Calculated properties

When SrRhAs [P213] is calculated with MACE-MPA-0 (machine-learned potential), the Hill shear modulus is 10.18 GPa, the Hill-averaged Young's modulus is 29.21 GPa, the C11 is 78.49 GPa, the C12 is 72.34 GPa, the C44 is 21.35 GPa and the νH is 0.435.

When In2SbP [P-4m2] is calculated with DFT (PBEsol), the Hill shear modulus is 24.02 GPa, the Hill-averaged Young's modulus is 62.50 GPa, the ΔE_mix vs. F-43m InP and F-43m InSb is 49.19 meV/atom, the νH is 0.301, the longitudinal sound velocity vl (polycrystalline) is 3.979 km/s and the speed of sound (shear waves, polycrystal) is 2.124 km/s.

We ran PET-OMat-S (machine-learned potential) on IrCo3Fe2Ti6 [I4mm] and found that its Hill shear modulus is 66.72 GPa, its Hill-averaged Young's modulus is 176.8 GPa, its maximum zone-centre phonon frequency ω_max of the modelled cell is 295.1 1/cm, its ΔE_mix vs. P4/mmm Ti3FeIr2 and P4/mmm Ti3FeCo2 is -8.026 meV/atom, its νH is 0.325 and its longitudinal sound velocity vl (polycrystalline) is 5.718 km/s.

We ran MACE-MPA-0 (machine-learned potential) on Ag3Cu3O2 [P1] and found that its Hill shear modulus is 26.80 GPa, its Hill-averaged Young's modulus is 73.91 GPa, its maximum zone-centre phonon frequency ω_max of the modelled cell is 431.9 1/cm, its ΔE_mix vs. P-31m Ag3O and P-31m Cu3O is 17.99 meV/atom, its νH is 0.379 and its longitudinal sound velocity vl (polycrystalline) is 4.033 km/s.

We ran PET-OMat-S (machine-learned potential) on PbMgS2 [C2/m] and found that its Hill shear modulus is 33.14 GPa, its Hill-averaged Young's modulus is 83.44 GPa, its νH is 0.259, its longitudinal sound velocity vl (polycrystalline) is 4.317 km/s, its speed of sound (shear waves, polycrystal) is 2.462 km/s and its θD from elastic constants is 288.8 K.

When NiPd4Co3 [P-6m2] is calculated with MACE-MPA-0 (machine-learned potential), the Hill shear modulus is 64.82 GPa, the Hill-averaged Young's modulus is 172.8 GPa, the C11 is 270.8 GPa, the C12 is 146.5 GPa, the C13 is 102.8 GPa and the C33 is 302.8 GPa.

We ran PET-MAD-S 1.6 (machine-learned potential) on GaInCu4Zr10 [Cmmm] (remark: doubtful: it relaxed to a cell whose proportions differ from the given one's by over 8%) and found that its Hill shear modulus is 28.38 GPa, its Hill-averaged Young's modulus is 78.03 GPa, its maximum zone-centre phonon frequency ω_max of the modelled cell is 227.8 1/cm, its ΔE_mix vs. I4/mmm Zr5Cu2In and I4/mmm Zr5Cu2Ga is 3.546 meV/atom, its νH is 0.375 and its longitudinal sound velocity vl (polycrystalline) is 4.400 km/s.

When Sc3RhCu2 [P-3m1] is calculated with SevenNet-l3i5 (machine-learned potential), the Hill shear modulus is 31.61 GPa, the Hill-averaged Young's modulus is 86.36 GPa, the C11 is 149.2 GPa, the C12 is 85.66 GPa, the C13 is 87.13 GPa and the C33 is 147.9 GPa.

When Hf2Ag4S4TeSe [Cm] is calculated with PET-OMAD-S (machine-learned potential), the Hill shear modulus is 16.10 GPa, the Hill-averaged Young's modulus is 42.19 GPa, the maximum zone-centre phonon frequency ω_max of the modelled cell is 336.5 1/cm, the ΔE_mix vs. C2/m Ag2HfS2Se and C2/m Ag2HfS2Te is 8.541 meV/atom, the νH is 0.310 and the longitudinal sound velocity vl (polycrystalline) is 2.958 km/s.

When Pt2Ti2S6TeSe [P1] is calculated with MACE-MPA-0+D3(BJ) (machine-learned potential), the Hill shear modulus is 22.23 GPa, the Hill-averaged Young's modulus is 57.63 GPa, the maximum zone-centre phonon frequency ω_max of the modelled cell is 369.9 1/cm and the νH is 0.296.

We ran HSE06 hybrid DFT on Zr2SiGeO8 [I-4m2] and found that its Hill shear modulus is 98.56 GPa, its Hill-averaged Young's modulus is 257.4 GPa, its C11 is 394.2 GPa, its C12 is 76.56 GPa, its C13 is 152.1 GPa and its C33 is 468.4 GPa.

We ran MACE-MPA-0 (machine-learned potential) on Al4Cu2Fe [I4/mmm] and found that its Hill shear modulus is 65.48 GPa, its Hill-averaged Young's modulus is 167.2 GPa, its C11 is 219.1 GPa, its C12 is 53.53 GPa, its C13 is 92.26 GPa and its C33 is 210.7 GPa.